| Formula | System | Method | Remark | Transition level above valence band of amorphous HfO2 (+2/+1) [eV] |
|---|---|---|---|---|
| near-interfacial V_O in an amorphous HfO2/SiO2 bilayer, both layers amorphous | 5.5 Å from interface 1 on the amorphous HfO2 side | r²SCAN | one site in one model; a lower structure may be missing; the same calculation in HSE06 missed its lab check | 2.92 |